Computed values

Crystal  Method  Remark  Result  experiment
Ag$_2$MoO$_4$(110) (Fd$\bar{3}$m) on a ZnSe$_2$(110) (Pa$\bar{3}$) substrate  r²SCAN+rVV10 with HSE06 band edges  -  E$_v$(film) - E$_v$(substrate) -1.45 eV; E$_c$(film) - E$_c$(substrate) 0.39 eV  -
Ga$_2$AsP(112) (P$\bar{4}$m2) [zincblende (110)] on a CuAlSe$_2$(110) (I$\bar{4}$2d) substrate, lattice match 2  HSE06  not checked against measurements  E$_v$(film) - E$_v$(substrate) 0.38 eV; E$_c$(film) - E$_c$(substrate) -0.17 eV  -
InAs(100) (F$\bar{4}$3m) on an AlSb(100) (F$\bar{4}$3m) substrate, lattice match 2  r²SCAN+rVV10 with HSE06 band edges  -  E$_v$(film) - E$_v$(substrate) -0.13 eV  the interface of AlSb with InAs: valence band offset = 0.18 eV (in size, film, strained InAs grown on AlSb, X-ray photoemission spectroscopy)
F-43m CdS(110) on I-42d CdGeAs2(110)  r²SCAN+rVV10 with dielectric-dependent hybrid r²SCAN band edges  not checked against measurements  E$_v$(film) - E$_v$(substrate) -1.62 eV; E$_c$(film) - E$_c$(substrate) 0.53 eV  -
P63/mmc MnTe(0001) on Fm-3m Mg2Sn(111)  r²SCAN+rVV10 with HSE06 band edges  -  E$_v$(film) - E$_v$(substrate) -1.10 eV; E$_c$(film) - E$_c$(substrate) -0.08 eV  -
NaTmS$_2$(0001) (R$\bar{3}$m) on a BN(0001) (P6$_3$/mmc) substrate  r²SCAN+rVV10 with HSE06 band edges  4f levels left out  E$_v$(film) - E$_v$(substrate) 3.18 eV; E$_c$(film) - E$_c$(substrate) 0.83 eV  -
Al$_4$SiC$_4$(10$\bar{1}$0) (P6$_3$mc) on a MoS$_2$(0001) (R3m) substrate  r²SCAN+rVV10 with HSE06 band edges  -  E$_v$(film) - E$_v$(substrate) -0.17 eV; E$_c$(film) - E$_c$(substrate) 0.35 eV  -
GaAs(110) (F$\bar{4}$3m) on an InGaAs$_2$(112) (P$\bar{4}$m2) [zincblende (110)] substrate, lattice match 2  r²SCAN+rVV10 with HSE06 band edges  not checked against measurements  E$_v$(film) - E$_v$(substrate) -0.10 eV; E$_c$(film) - E$_c$(substrate) 0.64 eV  -